crystal	space group	theory	calculated direct gap Eg,dir [eV]
Cd2Si2PSb3	C2	r2SCAN	0.753